Calculations on titanium(III) oxide (Ti2O3) (C2/c) with r²SCAN+U yield a bulk modulus of 180 GPa. When Ti2O3 (α-Al2O3 type, R-3c) is measured, the bulk modulus is 207.29 GPa (300 K, adiabatic, Hill average of single-crystal constants, ultrasonic pulse). Calculations on Ag2GaBO4 (I-4) with DFT (r2SCAN) yield a bulk modulus of 153 GPa. Calculations on Cu5 Ga2 Ni1 S8 (I-4m2) with DFT (r2SCAN) yield a bulk modulus of 86 GPa. Calculations on Be1 Na2 Se2 (Ibam) with r²SCAN+rVV10 yield a bulk modulus of 36 GPa.